| Formula | Symmetry | System | Method | Remark | Result |
|---|---|---|---|---|---|
| tetragonal Al2SbAs | I-42d, no. 122 | - | r²SCAN+rVV10 and r²SCAN | - | effective e_33 along the optimum direction 0.09 C m⁻²; maximum longitudinal piezoelectric strain coefficient 0.9 pC/N; largest shear piezoelectric strain coefficient 1.6 pC/N; magnitude of the hydrostatic piezoelectric coefficient d_h 0.0 pC/N; piezoelectric voltage constant g_33 maximized over crystal orientation 9.0 mV m/N; highest thickness coupling coefficient k_t² 0.1 % |
| orthorhombic IrGe | Pnma, no. 62 | at 300 kelvin | r²SCAN | - | cubic-to-harmonic force ratio in percent at classical thermal displacements 19; percentage share of four-phonon interactions in the scattering of heat-conducting phonons 5; wave-like tunneling share of κ_L in percent 3 |
| columbite-type magnesium metavanadate | - | - | r²SCAN | - | largest phonon frequency in the Brillouin zone 959 1/cm; average phonon frequency ⟨ω⟩ 420 1/cm; Θ_D from the first moment of the phonon DOS 806 K; largest gap in the vibrational density of states (VDOS) 0 1/cm; zero-point energy (ZPE) 78.1 meV atom⁻¹; mass-specific isochoric heat capacity at 298 K 0.719 J/g·K |
| monoclinic rhodium diarsenide (RhAs2) | P21/c, no. 14 | electron carriers | HSE06 with spin–orbit coupling | - | maximum PF/τ at 300 K 41 ×10¹⁰ W/(m K² s); maximum PF/τ at 600 K 93 ×10¹⁰ W/(m K² s); maximum PF/τ at 900 K 130 ×10¹⁰ W/(m K² s) |
| triclinic BaAu2SiSeS3 | P1, no. 1 | - | r²SCAN and r²SCAN+rVV10 | - | maximum Pockels coefficient r_max 6.25 pm/V; maximum n³r 90.5 pm/V; maximum electro-optic figure of merit n³r/ε (ε along the field) 7.11 pm/V |
| monoclinic Sr4BiO(PO4)3 | P21/m, no. 11 | - | r²SCAN | has imaginary modes | highest infrared-active longitudinal optical mode frequency 1130 1/cm |
| vacancy-ordered double perovskite cesium hexaiodostannate(IV) | - | - | r²SCAN with spin–orbit coupling | The undoped crystal's own electrons and holes change the coefficient by 10 μV/K or more up to 10¹⁸ per cm³ at 300 K, up to 10¹⁹ at 600 K and up to 10²⁰ at 900 K, and the second set's often at heavier doping and lower temperature too. Those values, of which some even have their sign reversed, hang on the gap, and on giving electrons and holes the same relaxation time. r2SCAN usually makes a gap too narrow. HSE06 gives these bands a gap of 0.64 eV | intrinsic Seebeck coefficient at 300 K -195 μV K⁻¹; intrinsic Seebeck coefficient at 600 K -115 μV K⁻¹; intrinsic Seebeck coefficient at 900 K -96 μV K⁻¹ |
| monoclinic Bi2CuPtO6 | P21/c, no. 14 | at 600 kelvin | r²SCAN | - | lattice contribution to the thermal conductivity along a within one grain of size 100 nm 2.9 W/mK; single-grain lattice thermal conductivity κ_l (b axis, 100 nm grain) 2.2 W/mK; phonon thermal conductivity in the c direction inside one 100 nm grain 2.0 W/mK |